Computed values

According to r2SCAN+U, Co5O8 (space group C2/m) has a D_calc of 5.31 g cm⁻³ and a ΔE vs. competing phases of 138 meV per atom.